compound; symmetry; functional; result
Mn3Fe2SiC; Fd-3m; r2SCAN; magnetic moment 0.00 μB per atom
Zr-Co-In compound Zr₂Co₂In; P4/mbm; r2SCAN; "largest local moment 1.40 μB; saturation magnetisation μ_0M_s 0.00 T; spin polarization ratio at the Fermi energy (absolute value) 0.00 %; energetic preference for ferromagnetism over the lowest-lying alternative ordering -32 meV per magnetic atom"
antiperovskite CCo₃Mg; Pm3̄m; PBEsol; "G 127 GPa; Young's modulus 318 GPa"
Nb2Se3; P6322; r2SCAN; "G 60 GPa; Young's modulus 147 GPa"